First-principles data

Bi2O2S (Pnnm), +1% uniaxial strain along [001] | r2SCAN+D3(BJ)+SOC | strain energy E_s 0.697 meV/atom | stress along the uniaxial loading direction (positive for tension) 1.248 GPa
C2Cl4S2 (P21/c) | HSE06+D3(BJ) | calculated band-gap energy 4.29 eV
Au2CaSnS3Te (Cm) | r2SCAN+SOC (remark: doubtful) | directionally averaged hole effective mass (harmonic mean) 0.662 m0
MgIn2 (P-62m) | OFR2 (remark: doubtful: it includes the strain energy of another functional's geometry) | ΔH_f -0.03 eV/atom
Li2PbGeTeS2Se (Cm) | rVV10 (remark: doubtful) | directionally averaged hole effective mass (harmonic mean) 0.723 m0
La4O2TeS3 (Cm) | DFT (r2SCAN) | directionally averaged hole effective mass (harmonic mean) 0.592 m0 | highest Γ-point phonon frequency of the simulation cell 448.2 cm⁻¹ | E_mix (ref. La2OS2 and La2OTe2, both Ibam) 43.76 meV/atom
PdGaIn4 (P4/mmm) | DFT (r2SCAN) | ρ_calc 7.610 g cm⁻³ | ⟨d_NN⟩ 2.795 Å | lattice constant a 4.595 Å | cell length c 6.568 Å | mean distance between the gallium site and the 8 closest atoms 2.869 Å
Sr2H2O2ClBr (P3m1) | r2SCAN+rVV10 (remark: doubtful: it includes the strain energy of another functional's geometry) | ΔH_f -2.35 eV/atom